First-principles data

Ti on Nb's site in amorphous Ni60Nb40, mean over sites
functional: DFT-r2SCAN
remark: not checked against measurements; a learned potential made the glass; only 2 sites gave a value; sites were chosen for an easy hop of the host's atom
dopant–vacancy pair binding energy, adjacent Nb vacancy, positive if attractive: -0.01 eV
E_m into a neighbouring V_Nb: 0.54 eV

Sb on Nb's site in amorphous NbN, mean over sites
functional: RPBE on r²SCAN geometries
remark: not checked against measurements; a learned potential made the glass; sites were chosen for an easy hop of the host's atom
dopant–vacancy pair binding energy, adjacent Nb vacancy, positive if attractive: 0.18 eV